First-principles data

r²SCAN+rVV10 predicts that Ga2ThBr6 (space group Pnnm, No. 58) has a distance to the next valence band of 0.46 eV.

r²SCAN+rVV10 predicts that MgAl2Se4 (space group P-42m, No. 111) has a mean electron mass of 0.28 m_e.

r2SCAN gives Sr3PtAu (space group Cmmm, No. 65) a states at Fermi level with spin-orbit coupling of 0.41 per eV per atom.

r²SCAN+rVV10 gives YOBr (space group R-3m) a hole mass (in the ab plane) of 1.6 m_e and a hole mass (along c) of 6.8 m_e.

r2SCAN predicts that Mg4SnN4 (space group P-1, No. 2) has a bulk over shear modulus of 1.68, a longitudinal sound speed of 7.30 km/s, a transverse sound speed of 4.21 km/s, a mean sound speed of 4.67 km/s, a Debye temperature of 597 K and a minimum lattice thermal conductivity of 1.6 W/(m K).

r2SCAN predicts that MoNiRh (space group Imm2, No. 44) has an energy of formation of -0.13 eV/atom.

r2SCAN gives Sc3Ir2Zn (space group P4/mmm, No. 123) a mean Bader basin volume (Sc) of 10.3 Å³, a mean Bader basin volume (Ir) of 25.1 Å³ and a mean Bader basin volume (Zn) of 22.2 Å³.

r²SCAN+rVV10 gives Cs2B12I12 (space group R-3, No. 148) a bulk over shear modulus of 2.66, a longitudinal sound speed of 1.97 km/s, a transverse sound speed of 0.99 km/s, a mean sound speed of 1.11 km/s, a Debye temperature of 106 K and a minimum lattice thermal conductivity of 0.23 W/(m K).